Computed values

Calculations on ordered Sn₀.₄Si₀.₁Ge₀.₅ in No. 44 (-1% biaxial strain in the (010) plane) with r²SCAN yield a wavenumber of the lowest-lying optical phonon at the Brillouin zone centre (negative if imaginary) of 38.75 cm^-1. With HSE06+D3(BJ), we obtain for NbTe2 in R3m a wavenumber of the lowest-lying optical phonon at the Brillouin zone centre (negative if imaginary) of 111.7 cm^-1. With MACE-MPA-0 (machine-learned potential), we obtain for GeN₄Sc₂Zn in No. 82 a wavenumber of the lowest-lying optical phonon at the Brillouin zone centre (negative if imaginary) of 155.9 cm^-1. Calculations on In₄IrNi in No. 123 with HSE yield a wavenumber of the lowest-lying optical phonon at the Brillouin zone centre (negative if imaginary) of 83.59 cm^-1. Calculations on Mn₂W in No. 227 with HSE yield a wavenumber of the lowest-lying optical phonon at the Brillouin zone centre (negative if imaginary) of -215.2 cm^-1. With r²SCAN, we obtain for CrVO4-type indium orthovanadate (-1.5% biaxial strain in the (100) plane) a wavenumber of the lowest-lying optical phonon at the Brillouin zone centre (negative if imaginary) of 106.1 cm^-1, a mean clamped-ion dielectric constant of 3.900 and a n_avg (long-wavelength limit, mean over directions) of 1.975. Calculations on CuAlS₂ (copper aluminium disulphide) in No. 194 (-1.2% uniaxial strain along [11-20]) with r²SCAN+D3(BJ)-ATM yield a wavenumber of the lowest-lying optical phonon at the Brillouin zone centre (negative if imaginary) of 22.71 cm^-1, a mean clamped-ion dielectric constant of 6.359 and a n_avg (long-wavelength limit, mean over directions) of 2.522. In the lab, unstrained CuAlS2 (chalcopyrite, I-42d) shows a refractive index of 2.4. With r²SCAN, we obtain for ordered In₀.₈Ga₀.₂P₀.₆Sb₀.₄ in No. 160 (+1.6% biaxial strain in the (11-20) plane, other dimensions held) a wavenumber of the lowest-lying optical phonon at the Brillouin zone centre (negative if imaginary) of 30.03 cm^-1. With MACE-MPA-0 (machine-learned potential), we obtain for Tl2Ag2SeTe in P-6m2 a wavenumber of the lowest-lying optical phonon at the Brillouin zone centre (negative if imaginary) of 15.84 cm^-1. Calculations on YCuS2 in P3m1 (on the lattice of YCuSe2) with GGA-PBEsol yield a wavenumber of the lowest-lying optical phonon at the Brillouin zone centre (negative if imaginary) of 42.69 cm^-1. With r²SCAN, we obtain for AuBrCa₂O₂ in No. 166 (-1.5% biaxial strain in the (0001) plane) a wavenumber of the lowest-lying optical phonon at the Brillouin zone centre (negative if imaginary) of 72.60 cm^-1, a mean clamped-ion dielectric constant of 4.096, a n_avg (long-wavelength limit, mean over directions) of 2.024 and a double refraction (ne − no) of -0.052. With MACE-MPA-0 (machine-learned potential), we obtain for O₄Rb₄Rh in No. 12 a wavenumber of the lowest-lying optical phonon at the Brillouin zone centre (negative if imaginary) of 66.50 cm^-1. Calculations on Ta₅V in No. 65 (+1.5% biaxial strain in the (010) plane) with r²SCAN yield a wavenumber of the lowest-lying optical phonon at the Brillouin zone centre (negative if imaginary) of 78.47 cm^-1. With GGA-PBEsol, we obtain for AlN₂Y in No. 156 a wavenumber of the lowest-lying optical phonon at the Brillouin zone centre (negative if imaginary) of 169.9 cm^-1, a mean clamped-ion dielectric constant of 6.255, an average lattice thermal conductivity at 300 K of 22.61 W/(m·K), a lattice thermal conductivity perpendicular to the c axis at 300 K of 24.16 W/(m·K), a lattice thermal conductivity κL along c at 300 K of 19.49 W/(m·K) and a direction-averaged lattice contribution to the thermal conductivity at 300 K with every element isotopically pure of 22.61 W/(m·K). With GGA-PBEsol, we obtain for Au₄HfMn in No. 12 (+3% shear strain between [010] and [100]) a wavenumber of the lowest-lying optical phonon at the Brillouin zone centre (negative if imaginary) of 67.52 cm^-1. With r²SCAN+rVV10, we obtain for BiSc₃SeTe₅ in No. 8 (-2% biaxial strain in the (100) plane) a wavenumber of the lowest-lying optical phonon at the Brillouin zone centre (negative if imaginary) of 46.14 cm^-1. With r²SCAN, we obtain for Ge₂N₂O in No. 36 (-0.8% biaxial strain in the (001) plane) a wavenumber of the lowest-lying optical phonon at the Brillouin zone centre (negative if imaginary) of 143.3 cm^-1, a mean clamped-ion dielectric constant of 3.846 and a n_avg (long-wavelength limit, mean over directions) of 1.961. In experiments on Ge2N2O (phase not stated), the refractive index is 1.8 (film, GeO2 layer nitrided by long ammonia anneal). With PET-OMat-S (machine-learned potential), we obtain for C₂Hf₄SbTe in No. 187 a wavenumber of the lowest-lying optical phonon at the Brillouin zone centre (negative if imaginary) of 60.82 cm^-1. Calculations on B19 PtTi (+1.12% shear strain between [100] and [010]) with MEAM (force field) yield a wavenumber of the lowest-lying optical phonon at the Brillouin zone centre (negative if imaginary) of 95.66 cm^-1. With GGA-PBEsol, we obtain for manganese aluminium boride MAB phase (+2% uniaxial strain along [100]) a wavenumber of the lowest-lying optical phonon at the Brillouin zone centre (negative if imaginary) of 222.2 cm^-1. With PET-OMat-S (machine-learned potential), we obtain for Fe₅Ru in No. 65 a wavenumber of the lowest-lying optical phonon at the Brillouin zone centre (negative if imaginary) of 145.6 cm^-1. Calculations on Cl₆Cs₂InK in No. 148 with r²SCAN yield a wavenumber of the lowest-lying optical phonon at the Brillouin zone centre (negative if imaginary) of 15.90 cm^-1, a mean clamped-ion dielectric constant of 2.593, a n_avg (long-wavelength limit, mean over directions) of 1.610 and a double refraction (ne − no) of 0.001. Calculations on wurtzite indium monophosphide in No. 186 (+0.75% uniaxial strain along [1-100]) with PET-MAD-S 1.6 (machine-learned potential) yield a wavenumber of the lowest-lying optical phonon at the Brillouin zone centre (negative if imaginary) of 53.95 cm^-1, an average lattice thermal conductivity at 300 K of 65.18 W/(m·K), a lattice thermal conductivity perpendicular to the c axis at 300 K of 65.75 W/(m·K), a lattice thermal conductivity κL along c at 300 K of 64.05 W/(m·K) and a direction-averaged lattice contribution to the thermal conductivity at 300 K with every element isotopically pure of 65.64 W/(m·K). Experiment gives unstrained InP (F-43m) a thermal conductivity of 67 W/(m K) (298 K). Experiment gives unstrained InP (zincblende, F-43m) a thermal conductivity of 68 W/(m K) (298 K) and a thermal conductivity of 70 W/(m K) (298 K). With GGA-PBEsol, we obtain for Cs₄H₄S₃Te in No. 8 a wavenumber of the lowest-lying optical phonon at the Brillouin zone centre (negative if imaginary) of 21.29 cm^-1.